Computed values

r2SCAN+rVV10 run on Al0.54Hf0.26Si0.12Y0.08O1.69 glass (remark: a learned potential made the glass) finished: dielectric constant (electronic part) = 3.32, static dielectric constant κ = 13.4
r2SCAN+rVV10 run on B0.7N0.3 glass (density 3.190 g/cm³) (remark: a learned potential made the glass; the glass is under strong stress) finished: average Z*(B) = 0.98 e, average Z*(N) = -2.29 e
r2SCAN run on B32Ta23Ti30W15 glass (remark: a learned potential made the glass) finished: dens. = 10.6 g cm⁻³
r2SCAN+rVV10 run on amorphous As29Ag22Ge19Se30 (remark: a learned potential made the glass; this method failed its lab check; its conductivities tend to be low) finished: κAF(300 K) = 0.208 W/mK, thermal diffusivity at 300 K = 0.124 mm²/s
r2SCAN+rVV10 run on Ta0.67Ti0.13Ge0.12Hf0.08O2.335 glass (remark: a learned potential made the glass) finished: dielectric constant (electronic part) = 4.30, static dielectric constant κ = 18.3
r2SCAN+rVV10 run on Ta0.5Ti0.32Bi0.18O2.16 glass (remark: a learned potential made the glass; this method failed its lab check; its conductivities tend to be low) finished: 100 K thermal conductivity by the Allen-Feldman (AF) method = 0.352 W/mK, 150 K thermal conductivity by the Allen-Feldman (AF) method = 0.492 W/mK, 200 K thermal conductivity by the Allen-Feldman (AF) method = 0.596 W/mK, 250 K thermal conductivity by the Allen-Feldman (AF) method = 0.673 W/mK, 400 K thermal conductivity by the Allen-Feldman (AF) method = 0.803 W/mK, 500 K thermal conductivity by the Allen-Feldman (AF) method = 0.845 W/mK
r2SCAN+rVV10 run on amorphous Sn54Zn23Zr14W9 oxide (remark: a learned potential made the glass) finished: Cahill-Pohl lower limit to the thermal conductivity at 300 K = 0.94 W/mK, Cahill-Pohl lower limit to the thermal conductivity at high T = 1.1 W/mK, longitudinal acoustic (LA) sound velocity vLA = 5.12 km s⁻¹, shear wave speed = 2.65 km s⁻¹
r2SCAN+rVV10 run on HfSiOxNy glass (Hf:Si = 74:26, O:N = 89:11) (remark: a learned potential made the glass) finished: harmonic specific heat at 500 K = 0.368 J/(g K), harmonic specific heat at 600 K = 0.383 J/(g K)
r2SCAN+rVV10 run on As11Sb42Se47 glass (remark: a learned potential made the glass; this method failed its lab check; its conductivities tend to be low) finished: 600 K thermal conductivity by the Allen-Feldman (AF) method = 0.175 W/mK
r2SCAN+rVV10 run on Ga29Ge38Se33 glass (remark: a learned potential made the glass) finished: dens. = 5.05 g cm⁻³
HSE06 run on amorphous Si3N4, C on N's site, mean over sites (remark: this method missed its lab check in oxides; a learned potential made the glass) finished: vertical charge transition level above the VBM, charge 0 to -1 = 2.74 eV, vertical charge transition level below the CBM, charge 0 to -1 = 1.47 eV, vertical charge transition level above the VBM, charge -1 to 0 = 0.82 eV, vertical charge transition level below the CBM, charge -1 to 0 = 3.41 eV
r2SCAN+rVV10 run on B–C–N–H glass (63 at.% B, 7 at.% C, 12 at.% N and 18 at.% H, density 1.759 g/cm³) (remark: a learned potential made the glass) finished: Young's modulus E = 160.149 GPa, mean number of nearest neighbours = 4.739, average bond length d_avg = 1.701 Å, formation energy per atom (E_form) = -0.143 eV atom⁻¹, pressure (−Tr(σ)/3) = -1.344 GPa